Computed values

With r²SCAN+rVV10, we obtain for Zn2GaO2N in Cmc2_1 a volume of 11.6 Å³/atom.

Calculations on Ge3AsP2 in C2/m with rev-vdW-DF2 yield a volume of 22.0 Å³/atom.

With DFT-r2SCAN, we obtain for Ta2CH2 in P-3m1 a volume of 9.1 Å³/atom.

Calculations on AgCdAlTe3 in C2221 with r²SCAN+rVV10 yield a volume of 31.6 Å³/atom.